Calculated properties

Compound & Symmetry & Case & Method & Remark & Result \\
\hline
Sc11Si10(101) surface & I4/mmm & top layer Sc, then 2 Si & DFT-r2SCAN & - & work function φ 3.98 eV \\
GaAl3P4 & P-43m & Ga-site vacancy & r²SCAN with HSE06 band edges & further charges may be stable & zero-phonon transition energy for hole capture by the q = -2 defect 1.35 eV; relaxation energy E_rel (hole capture, initial charge -2) 0.17 eV; mean phonon energy Eph for capture of a hole by the -2 charge state 28 meV; Huang–Rhys factor S (lower bound, hole capture, q = -2) 6.0; ΔEb (classical, nonradiative hole capture, q = -2) 2.08 eV; emission peak energy for radiative hole capture in charge state -2 1.18 eV \\